Calculated properties

compound & symmetry & case & method & remark & result \\
\hline
Mn$_2$Fe$_2$Co & Fmmm & - & r²SCAN & doubtful: it relaxed to a cell whose proportions differ from the given one's by over 8% & electronic DOS in a window of about ±0.2 eV centered on the Fermi energy 0.741 states/eV per atom; degree of spin polarisation around E$_F$ -60.18 %; Hill shear modulus 52.99 GPa; Hill-averaged Young's modulus 141.1 GPa; maximum spin magnetic moment on a single atom 3.563 μ_B; Poisson's ratio ν$_H$ in the Hill approximation 0.332 \\
La$_2$NiZn$_3$ & Pmm2 & gallium-for-zinc substitution (next to 1 Ni and 2 Zn), 1 in 12 & r2SCAN+SOC & - & substitution energy -0.6 eV \\
TiMo$_8$ & I4/mmm & (110) facet, 13.3 Å film & PET-OMat-S (machine-learned potential) & - & γ$_{surf}$ 2.8 J m-2 \\
Ga$_7$Te$_{10}$ & R32 & - & HSE06 & - & calculated largest spacing between adjacent energy levels near the Fermi level 1.615 eV; calculated HOMO-LUMO gap 1.615 eV \\
Pt2NiAgCu8 & P2/m & neutral C interstitial, 24-atom cell & r²SCAN & - & largest atomic shift in the host crystal 0.161 angstrom \\
Ag2TeI4 & I4/m & - & PBEsol & - & mean atomic volume 35 Å³/atom \\
Ta$_3$Mo$_2$ & R$\bar{3}$m & - & WC & - & electronic DOS in a window of about ±0.4 eV centered on the Fermi energy 0.761 states/eV per atom \\
CoNi$_2$ & C2/c & - & PBEsol & - & K$_0$ 235 GPa \\